Crystal & Symmetry & System & Theory & Remark & Result \\
\hline
Ir₂O₈RuV & Cmm2, no. 35 & neutral O vacancy defect (site 3 of 4), 24-atom simulation cell & PBE & - & average nearest-neighbor outward relaxation at the defect site -0.147 Å; maximum change in position of a host atom 0.234 Å \\
AlIn₂NP₂ & P3m1, no. 156 & neutral Al vacancy defect, 24-atom simulation cell & PBEsol & - & average nearest-neighbor outward relaxation at the defect site -0.634 Å; maximum change in position of a host atom 2.178 Å \\
Ba₂O₆ScTa & P4/mmm, no. 123 & neutral antisite Sc on the Ba sublattice, 30-atom simulation cell & PBEsol & - & average nearest-neighbor outward relaxation at the defect site -0.061 Å; maximum change in position of a host atom 0.452 Å \\
HfNb3N4 & Imm2 & neutral Nb vacancy (site 1 of 2), 32-atom cell & PBEsol & - & average nearest-neighbor outward relaxation at the defect site 0.058 Å; maximum change in position of a host atom 0.098 Å \\
Si2GeSn & R3m & neutral Si-on-Ge antisite, 28-atom cell & PBEsol & - & average nearest-neighbor outward relaxation at the defect site -0.045 Å; maximum change in position of a host atom 0.047 Å \\
4H-tin diselenide & - & neutral Se vacancy defect (site 1 of 2), (0001)-oriented, in-plane biaxial strain of -3%, supercell size 24 atoms & PBE+D3(BJ) & - & average nearest-neighbor outward relaxation at the defect site -0.007 Å; maximum change in position of a host atom 0.551 Å \\
MgSn3Zn2O6 & Pm & neutral Sn vacancy (site 3 of 3), 24-atom cell & PBE+D3(BJ) & - & average nearest-neighbor outward relaxation at the defect site 0.290 Å; maximum change in position of a host atom 0.894 Å \\
Ge₃SiSn₂ & P3m1, no. 156 & neutral antisite Sn on the Si sublattice (next to 4 Sn), 36-atom simulation cell & PBEsol & - & average nearest-neighbor outward relaxation at the defect site 0.165 Å; maximum change in position of a host atom 0.168 Å \\
AsCdPSn & R3m, no. 160 & neutral P vacancy defect, 28-atom simulation cell & PBEsol & - & average nearest-neighbor outward relaxation at the defect site -0.199 Å; maximum change in position of a host atom 0.360 Å \\
AlHO₂ & Cmc2₁, no. 36 & neutral Al vacancy defect, 32-atom simulation cell & rev-vdW-DF2 & - & average nearest-neighbor outward relaxation at the defect site 0.150 Å; maximum change in position of a host atom 0.190 Å \\
Cu4BN2Cl & P4/mmm & neutral B vacancy, 32-atom cell & PBEsol & - & average nearest-neighbor outward relaxation at the defect site 0.729 Å; maximum change in position of a host atom 0.729 Å \\
Heusler Co₂FeSi & - & neutral Si vacancy defect, 32-atom simulation cell & PBEsol & - & average nearest-neighbor outward relaxation at the defect site -0.013 Å; maximum change in position of a host atom 0.039 Å \\
Mg₃O₄Zn & R3̄m, no. 166 & neutral antisite Mg on the Zn sublattice, 32-atom simulation cell & PBE & - & average nearest-neighbor outward relaxation at the defect site -0.026 Å; maximum change in position of a host atom 0.026 Å \\
Mg₂S₃Zn & Immm, no. 71 & neutral antisite Zn on the S sublattice (site 2 of 2), 30-atom simulation cell & PBE & - & average nearest-neighbor outward relaxation at the defect site 0.102 Å; maximum change in position of a host atom 0.372 Å \\
Al₂As₃Ga & Cm, no. 8 & neutral As vacancy defect (site 1 of 6), 36-atom simulation cell & r²SCAN & - & average nearest-neighbor outward relaxation at the defect site -0.219 Å; maximum change in position of a host atom 0.375 Å \\
ZrTiSi4 & Amm2 & neutral Si vacancy (site 4 of 4), 54-atom cell & PBEsol & - & average nearest-neighbor outward relaxation at the defect site -0.029 Å; maximum change in position of a host atom 0.093 Å \\
SrCu2Sb2 & P4/nmm & neutral Sb vacancy (5-fold site), 30-atom cell & PBEsol & - & average nearest-neighbor outward relaxation at the defect site -0.352 Å; maximum change in position of a host atom 0.461 Å \\
Mo₂Se₃Te & Pmm2, no. 25 & neutral Se vacancy defect (site 3 of 3), 24-atom simulation cell & PBE+D3(BJ) & - & average nearest-neighbor outward relaxation at the defect site -0.040 Å; maximum change in position of a host atom 0.070 Å \\
C₄NbSi₃ & R3m, no. 160 & neutral antisite Nb on the Si sublattice (site 1 of 3), 32-atom simulation cell & r²SCAN & - & average nearest-neighbor outward relaxation at the defect site 0.130 Å; maximum change in position of a host atom 0.191 Å \\
galena (lead sulfide) & Fm3̄m, no. 225 & neutral antisite S on the Pb sublattice, 32-atom simulation cell & r²SCAN & - & average nearest-neighbor outward relaxation at the defect site 0.036 Å; maximum change in position of a host atom 0.281 Å \\
In₂PSb & P3m1, no. 156 & neutral antisite Sb on the In sublattice (next to 3 P and 1 Sb), 36-atom simulation cell & PBEsol & - & average nearest-neighbor outward relaxation at the defect site 0.102 Å; maximum change in position of a host atom 0.181 Å \\
TiHfCN & R3m & neutral C-on-N antisite, 28-atom cell & PBE & - & average nearest-neighbor outward relaxation at the defect site -0.012 Å; maximum change in position of a host atom 0.020 Å \\
Co₃Ge₂SiTi₃ & P3, no. 143 & neutral Ti vacancy defect, 27-atom simulation cell & PBEsol & - & average nearest-neighbor outward relaxation at the defect site -0.026 Å; maximum change in position of a host atom 0.513 Å \\
MnTa₂V₃ & R3̄m, no. 166 & neutral vanadium vacancy defect, 24-atom simulation cell & PBEsol & doubtful: the result may have an error that comes from the set-up or the analysis & average nearest-neighbor outward relaxation at the defect site -0.098 Å \\